Calculated properties

With r2SCAN+rVV10, we obtain for the band of the Si-H stretch of SiH bonded to four Si (one mode per cell) at the reacting site after the step PH3(g) → PH2* + H* (at an adatom and the nearest rest atom (bare Si and bare Si)) on clean Si(111)-2×2 with adatoms (1.5 nm² cell) (remark: the product may have lower forms) an avg. bond length (stretching bonds) of 1.496 angstrom and a Cartesian harmonic force constant k coupling the two atoms along their bond of 16.0 eV/Å².